DFT results

Within HSE06-D3(BJ)//r²SCAN+rVV10, the reaction In-O-H* + SiCl4 → In-O-SiCl3* + HCl (next cycle's ligand exchange; following O-H* + InMe3 → O-InMe2* + CH4 and then O-InMe2* + H2O → O-InMe(OH)* + CH4 and then O-InMe(OH)* + H2O → O-In(OH)2* + CH4; the grafted In is bonded to one O and one OH of the surface) on α-cristobalite SiO2(101) with a single-silanol density of 4.9 nm⁻² (simulation box cross-sectional area: 1.63 nm2) (remark: other bonds change too; the starting surface has a lower form) is found to have a theoretical gap of the thin slab with its surface states (after the step, with any gaseous product gone) of 6.32 eV, a highest occupied level of the slab (after the step, with any gaseous product gone, relative to vacuum) of -8.82 eV and a lowest unoccupied level of the slab (after the step, with any gaseous product gone, relative to vacuum) of -2.50 eV. The etch step (*N)SiF3 + HF(g) → *NH + SiF4(g) (HF breaking the last Si-N back bond; once the site has reacted with 2 HF) on non-crystalline Si3N4 with surface concentrations [NH2] = 4.3 nm⁻² and [NH] = 4.3 nm⁻² (scission of the 1.67 Å bond at the Si with starting bonds Si-F 1.58, 1.58, 1.58 Å and Si-N 1.67 Å, in-plane cell area 1.16 nm²) was studied in HSE06-D3(BJ)//r²SCAN+rVV10 (remark: one patch of a glass that a learned potential made; one site of one small amorphous model; the surface is metastable, as it has a lower form), where its theoretical gap of the thin slab with its surface states (before the step) equals 4.66 eV, its highest occupied level of the slab (before the step, relative to vacuum) equals -5.77 eV and its lowest unoccupied level of the slab (before the step, relative to vacuum) equals -1.10 eV. Within HSE06-D3(BJ)//r²SCAN+rVV10, the etch step (*Si)(*SiH)2Si(CH3) + HCl(g) → (*Si)(*SiH)SiCl(CH3) + *SiH2 (HCl breaking the Si-Si chain bond) on H-Si(110) surface with each top Si atom singly terminated (simulation box with 1.25 nm² in-plane area) (remark: its k-points omit Γ, so the gap may be too wide) is found to have a theoretical gap of the thin slab with its surface states (before the step) of 2.51 eV, a highest occupied level of the slab (before the step, relative to vacuum) of -5.43 eV, a lowest unoccupied level of the slab (before the step, relative to vacuum) of -2.92 eV, a theoretical gap of the thin slab with its surface states (at the transition state) of 2.41 eV and a theoretical gap of the thin slab with its surface states (with the products adsorbed) of 2.27 eV.